Simulation summary

thortveitite-type manganese pyrovanadate, neutral vanadium vacancy (Vac_V), supercell size: 33 atoms | DFT (PBE) (remark: not the ground state) | total spin moment m_s of the cell: 25 μ_B | maximum spin magnetic moment on a single atom: 3.988 μ_B
delafossite CuScO2 (R-3m) | DFT (PBEsol) | E_form: -2.43 eV per atom
pyrite-type rhodium ditelluride | DFT (r2SCAN) | DOS near E_F (about ±0.4 eV): 0.616 states/eV per atom
Hf2ZrS3Se3 (Cm), sheet, 1 layer | HSE06@PBE | electron affinity: 4.72 eV
BiSbTe3, ultrathin sheet | DFT (PBEsol) | calculated band gap E_g: 0.73 eV
rock-salt yttrium bismuthide (Fm-3m) | DFT (PBEsol) | DOS near E_F (about ±0.2 eV): 0.153 states/eV per atom | average v_F: 7.388 10⁵ m/s
ordered GeS0.5Se0.5 (P21/m) | optB86b-vdW | average volume per atom: 22.0 A^3/atom
Pt2Rh, thin film exposing the (0001) face, t_film ≈ 14 Å, surface ∥ parent {111}_cubic, outermost Pt → Au | DFT (PBE) | DOS near E_F (about ±0.2 eV): 1.592 states/eV per atom
AuCuSn2(010) surface (Imm2), film thickness 10.5 Å | DFT (r2SCAN) (remark: doubtful: it includes the strain energy of another functional's geometry) | γ_surf: 1.07 J m⁻²
magnesium silicide (Mg2Si) (Fm-3m), (111) surface, film thickness 14.6 Å | HSE06@PBE | electron affinity: 2.63 eV
Ti3NbN4(11-20) surface (R-3m), film thickness 6.0 Å | WC (remark: doubtful: it includes the strain energy of another functional's geometry) | γ_surf: 2.96 J m⁻²
GeSb2Se4 (R3m), ultrathin sheet, 1 layer thick | rev-vdW-DF2 (remark: doubtful) | valence band maximum below the vacuum level: 5.84 eV